formula	symmetry	system	method	mean outward shift of the defect site's first shell of neighbours [Å]	largest shift of a host atom [Å]
Y3Sc4AlN8	P2	Al_{Sc}^0 (site 4 of 4), supercell of 32 atoms	r²SCAN	-0.054	0.201
UCu2Si2	P4/nmm	neutral Si vacancy (5-fold site), 30-atom cell	GGA-PBEsol	-0.475	1.709
Ba2SnBiO6	Fm-3m	V_{Sn}^0, supercell of 40 atoms	r²SCAN	0.214	0.214
MgPt2Ni	P4/mmm	neutral Ni vacancy, 32-atom cell	r²SCAN	-0.014	0.082
V10Si6C	P-31m	C_{Si}^0, supercell of 34 atoms	r²SCAN	-0.072	0.169
ScNi2P2	P-3m1	Ni_{P}^0, supercell of 30 atoms	r²SCAN	0.113	0.120
titanium(III) sulfide	P-31c	V_{Ti}^0 (site 1 of 3), supercell of 40 atoms	r²SCAN	0.045	0.116
Ca2SnBi4	I4/mmm	V_{Ca}^0, supercell of 28 atoms	r²SCAN	-0.116	0.288
MgCd2Zn4Te7	R3m	Mg_{Zn}^0 (site 1 of 4), supercell of 42 atoms	HSE	0.098	0.113
PdNi2S4	I41/amd	V_{Ni}^0, supercell of 28 atoms	r²SCAN	0.025	0.051
zinc oxide	P3m1	V_{O}^0 (site 2 of 5), supercell of 30 atoms	r²SCAN	-0.196	0.277
Zr4Co7Ge6	Im-3m	V_{Co}^0 (6-fold site), supercell of 34 atoms	r²SCAN	0.015	0.015
RbLiCrO4	P31c	V_{Cr}^0, supercell of 42 atoms	r²SCAN	-0.456	0.915
PtPdCu6	P4/mmm	V_{Cu}^0 (next to 8 Cu, 2 Pd and 2 Pt), supercell of 32 atoms	r²SCAN	-0.020	0.065
NbV2Ga2	C2/m	v_{Nb}^0, supercell of 30 atoms	r²SCAN	-0.055	0.239
CoNi3Cu4	P4mm	Ni_{Co}^0, supercell of 32 atoms	r²SCAN	-0.002	0.014
In3Al3As4Sb2	C222	V_{Sb}^0, supercell of 24 atoms	GGA-PBEsol	-0.195	0.605
YRhZn	P31m	Zn_{Y}^0, supercell of 27 atoms	r²SCAN	-0.070	0.322
CsInBr2	C2/c	neutral In vacancy, 32-atom cell	r²SCAN	0.787	1.547
PtSeTe	C2/m	V_{Se}^0 (site 1 of 2), supercell of 36 atoms	r2SCAN+D3(BJ)	0.038	0.431
MgScS2	R-3m	V_{Mg}^0, supercell of 28 atoms	r²SCAN	0.080	0.081
Ga6AlAs7	R3	V_{As}^0 (site 3 of 3), supercell of 42 atoms	r²SCAN	-0.216	0.575
Sr3Fe2SnO9	P-3	V_{Sr}^0 (site 1 of 2), supercell of 45 atoms	r²SCAN	0.100	0.131
Cu8P	I4/mmm	neutral Cu vacancy (next to 11 Cu and 1 P), 27-atom cell	r²SCAN	-0.029	0.066